With HSE06 hybrid DFT, we obtain for ordered Sn0.75Ge0.25 (space group I-42d) (remark: doubtful: it includes the strain energy of another functional's geometry) a heat of formation of 0.18 eV/atom. With r2SCAN meta-GGA, we obtain for Zn3PdGa3Sn2 (space group P-62m) (remark: doubtful: it relaxed to a cell whose proportions differ from the given one's by over 8%) a heat of formation of 0.00 eV/atom. Calculations on TaMoNiAl (space group F-43m) with HSE06 hybrid DFT (remark: doubtful: it includes the strain energy of another functional's geometry) yield a heat of formation of -0.19 eV/atom. With TM, we obtain for Mg2ZrCu (space group Cmcm) (remark: doubtful: it includes the strain energy of another functional's geometry) a heat of formation of 0.03 eV/atom. With DFT (PBEsol), we obtain for Ge3O4 (space group Pbam) a heat of formation of -1.42 eV/atom. Calculations on Nb3Mn5Co3Zn (space group P3m1) with SevenNet-l3i5 (machine-learned potential) yield a heat of formation of -0.15 eV/atom. With DFT-LDA, we obtain for BaInTe2F (space group P4/mmm) a heat of formation of -1.44 eV/atom. With optB88-vdW, we obtain for PtSn4 (space group P3121) (remark: doubtful: it includes the strain energy of another functional's geometry) a heat of formation of -0.18 eV/atom. With SevenNet-l3i5 (machine-learned potential), we obtain for MnCuPt6 (space group I4/mmm) a heat of formation of -0.21 eV/atom. Calculations on In7As4Sb3 (space group R3) with r2SCAN meta-GGA yield a heat of formation of -0.32 eV/atom. With RPA@PBEsol, we obtain for TiNiCo2 (space group P4/mmm) (remark: doubtful: it includes the strain energy of another functional's geometry) a heat of formation of -0.26 eV/atom. Calculations on ZnTiO3 (space group R-3) (R-3 configuration, 38% heteroatomic pairs) with MACE-MPA-0 (machine-learned potential) yield a heat of formation of -2.51 eV/atom. Calculations on Ba2Bi2S7 (space group Imma) with MACE-MPA-0 (machine-learned potential) yield a heat of formation of -0.75 eV/atom. Calculations on ordered GaSCl0.5I0.5 (space group Pmm2) with rev-vdW-DF2 yield a heat of formation of -0.75 eV/atom. Calculations on SrRu2Se6 (space group P-31m) with r2SCAN meta-GGA yield a heat of formation of -0.57 eV/atom. Calculations on Ta4AlPb (space group I422) with DFT (PBEsol) yield a heat of formation of 0.31 eV/atom.